Calculated properties

Within PBEsol on r²SCAN geometries, N_S at the (111) intrinsic stacking fault in ZnS (F-43m, cubic) (charge state -1) (remark: not checked against measurements) is found to have a dopant segregation energy at the site closest to the fault plane, taken from the side of the polar fault with the lower dopant energy, negative values meaning segregation is favored of 0.037 eV and a dopant segregation energy at the most favorable site near the fault, taken from the side of the polar fault with the lower dopant energy, negative values meaning segregation is favored of 0.011 eV.

Within r²SCAN+rVV10, the reaction N-Zr(C5H5)(NH2)2* + NH3 → N-Zr(NH2)3* + CpH (co-reactant's ligand exchange; following N-H* + ZrCp(NMe2)3 → N-Zr(C5H5)(NMe2)2* + HNMe2 and then N-Zr(C5H5)(NMe2)2* + NH3 → N-Zr(C5H5)(NH2)(NMe2)* + HNMe2 and then N-Zr(C5H5)(NH2)(NMe2)* + NH3 → N-Zr(C5H5)(NH2)2* + HNMe2; the grafted Zr is bonded to one NH of the surface) on β-Si₃N₄(0001) slab with 6.0 NH₂ and 6.0 NH surface sites per nm² (calculated in a cell of 1.50 square nanometers) (remark: not checked against measurements) is found to have an adsorption energy E_ads of the reactant (negative = exothermic) of -0.76 eV, a reaction energy from separated reactants to separated products of 1.21 eV, a reaction energy from separated reactants to separated products at the most favorable site found of 1.09 eV, a relative energy of the adsorbed product state before desorption (separated reactants = 0) of 0.90 eV and a volatile by-product desorption energy of 0.31 eV.

Hf on Al's site next to a vacancy of Al in θ-Al2O3 (C2/m) (charge +1, spin 3/2, on the Al site with 4 O at a mean 1.77 Å and the Al site with 4 O at a mean 1.77 Å, about Cs symmetry) was studied in HSE06 (remark: the ground state is unsure), where its N↑ − N↓ summed over all Al atoms equals -0.04 electrons, its N↑ − N↓ summed over all Hf atoms equals -0.01 electrons and its N↑ − N↓ summed over all O atoms equals 3.04 electrons.

Within r²SCAN ΔSCF on r²SCAN+rVV10 geometries, a surface Ti atom (bonded to 5 O, and to Cl of the adsorbate; 0.8 Å below the adsorbate-free surface's top heavy atom; one of 2 alike) beside intact adsorbed SiH2Cl2 on bare TiO₂ anatase (101) surface (coverage 0.86 × 10¹⁴ cm⁻²) (remark: its lab check passed, but had no case like this; its calibration, in a metal, may not carry over; at best metastable, as a reacted form is lower; less sure for a transition metal in a compound) is found to have an EB(Ti 2p3/2) (adsorbate-free surface E_vac = 0, calibrated to one experimental line) of 463.29 eV.

The complex formed by S at the O position and Mg at the Ga position in β-Ga₂O₃ (charge +3, on the O site with 3 Ga at 1.84 to 1.94 Å and the Ga site with 6 O at 1.94 to 2.07 Å, atom: O with 1 S at 1.61 Å, 1 Ga at 1.94 Å and 1 Mg at 2.20 Å, 1.6 Å from the defect) was studied in PBEsol ΔSCF on r²SCAN geometries (remark: such values missed their lab check), where its O 1s binding energy shift with respect to the corresponding site in the pristine bulk equals 2.89 eV and its O 1s binding energy minus its site-averaged value in the defect-free lattice equals 2.67 eV.

An O atom (bonded to 1 In and 2 Ga; to 2 In and 1 Ga without the defect; 2.40 Å from the defect) at interstitial H (charge -1; as H on metal; nearest metals Zn at 1.7 Å, Ga at 2.0 Å, In at 2.2 Å, In at 2.3 Å and Zn at 2.9 Å) in a-InGaZnO (In:Ga:Zn = 2:3:1) was studied in r2SCAN (remark: such values missed their lab check; a learned potential made the glass; usually not the lowest form at this charge), where its ¹⁷O QCC (C_Q) equals -3.92 MHz and its ηQ equals 0.58.

Within rev-vdW-DF2, the loss of one Cl atom from adsorbed MoO₂Cl₂ to the Mo(321) surface, leaving MoO₂Cl* and Cl*, at a NH precoverage of 12.6 per nm² (1.11 nm² of surface per periodic cell) (remark: the saddle has no imaginary mode on a rigid slab) is found to have a molybdenum-chlorine distance in the activated complex (bond being broken) of 3.50 Å, a transition-state net Bader charge of the adsorbate of -1.29 e and a zero-point energy correction to the forward activation energy of 0.00 eV.

F on C's site in 3C-SiC (F-43m) (net spin 0 μB at charge +3 and 1 μB at charge +2) was studied in HSE06 (remark: such values missed their lab check), where its emission linewidth at 0 K for electron capture by the +3 charge state equals 0.27 eV and its full width at half maximum of the emission band at 0 K for hole capture at charge +2 equals 0.30 eV.